Computed values

interstitial O₂ molecule in a-InGaZnO of composition In:Ga:Zn = 10:1:1, charge -1, as a superoxide ion, with O bonded to In at 2.39 Å, In at 2.42 Å, and O bonded to Zn at 2.13 Å, In at 2.38 Å by DFT-r2SCAN (remark: a learned potential made the glass) => O-O bond length 1.328 Å, highest harmonic wavenumber of the defect's atoms, with the host held 1147 cm-1, mean Bader charge of that O -0.41 e
an interstitial O2 molecule in amorphous In-Zn oxide (In:Zn = 1:2), charge -1, as a superoxide ion, with O bonded to In at 2.35 Å, and O bonded to Zn at 2.16 Å, In at 2.30 Å by DFT-r2SCAN (remark: a learned potential made the glass) => O-O bond length 1.330 Å, highest harmonic wavenumber of the defect's atoms, with the host held 1141 cm-1, mean Bader charge of that O -0.43 e
O interstitial in amorphous In-Ga-O (In:Ga = 3:1), charge 0, as a peroxide ion, with O bonded to In at 2.12 Å, In at 2.13 Å, In at 2.63 Å, and O bonded to In at 2.16 Å, In at 2.41 Å, In at 2.54 Å by DFT-r2SCAN (remark: a learned potential made the glass) => O-O bond length 1.479 Å, highest harmonic wavenumber of the defect's atoms, with the host held 897 cm-1, mean Bader charge of that O -0.72 e
oxygen interstitial (O_i) in a-In-Ga-Zn-O with In:Ga:Zn = 4:2:3, charge 0, as a peroxide ion, with O bonded to In at 2.11 Å, In at 2.29 Å, and O bonded to In at 2.17 Å, In at 2.21 Å by DFT-r2SCAN (remark: a learned potential made the glass) => O-O bond length 1.468 Å, highest harmonic wavenumber of the defect's atoms, with the host held 916 cm-1, mean Bader charge of that O -0.71 e